Calculated properties

- In₃Se₂S₂ (space group C2/m, no. 12): PBEsol shear modulus G 29 GPa, elastic modulus 71 GPa